Calculated properties

## Y3Cu2In9 in Immm, #71
DFT (r2SCAN) results
spectral width of the hyperbolic regime: 0.00 eV
mean imaginary dielectric constant ε₂ due to interband transitions at wavelengths of 800 to 2500 nm: 45

## TiCo6Al in P4/mmm, #123
DFT (r2SCAN) results
spectral width of the hyperbolic regime: 0.00 eV
mean imaginary dielectric constant ε₂ due to interband transitions at wavelengths of 800 to 2500 nm: 49